First-principles data

bare Ru(10-10), reaction MoO2Cl2 → MoOCl2* + O* at a full inhibitor layer of aniline (bound by aniline → C6H6N* + ½ H2; 3.3 per nm²), 0.92 nm² cell, gas at 10 Pa by transition-state theory on rev-vdW-DF2//r2SCAN+rVV10 (remark: not checked against measurements; an unconfirmed saddle; its electronic state is in doubt; r2SCAN+rVV10's magnetism here may be an artefact; the inhibitors move aside, over an unknown barrier; with estimated vibrations) → log10 of the backward rate constant (s⁻¹) at 400 °C 12.6, lg(rf / s⁻¹) per site, reverse reaction excluded, T = 400 °C 4.2
bare W(110), reaction MoCl5 → MoCl5* (between the inhibitors) at a full inhibitor layer of 1-octanethiol (bound by OctSH → C8H17S* + ½ H2; 6.1 per nm²), less one molecule per cell,, 1.48 nm² cell, gas at 10 Pa by transition-state theory on r2SCAN+rVV10 (remark: not checked against measurements; from a constrained structure, not a true saddle; the inhibitors move aside, over an unknown barrier; the top may be a constrained point on the way into the layer; with estimated vibrations) → log10 of the backward rate constant (s⁻¹) at 400 °C -12.3, log10 of the reaction probability at 400 °C -0.2
bare TiN(100) surface, reaction Hf(MeCp)2Me2 → C14H19Hf* + H* (by C-H scission, on the surface's metal atoms; Hf(MeCp)2Me2 = dimethylbis(methylcyclopentadienyl)hafnium), lateral cell area 1.78 nm², under 10 Pa of gas by transition-state theory on rev-vdW-DF2//r2SCAN+rVV10 (remark: this method missed its lab check on sticking probabilities; other bonds change too) → log10 of the backward rate constant (s⁻¹) at 250 °C 3.8
Cu(111) (clean surface), reaction C6H5S* + H2O → PhSH + OH* at a full inhibitor layer of benzenethiol (bound by PhSH → C6H5S* + ½ H2; 5.4 per nm²), lateral cell area 1.48 nm², under 10 Pa of gas by transition-state theory on rev-vdW-DF2//r2SCAN+rVV10 (remark: r2SCAN+rVV10 missed its lab check on layers' densities and losses) → log10 of the backward rate constant (s⁻¹) at 250 °C 11.5, log10 of the reaction probability at 250 °C -9.9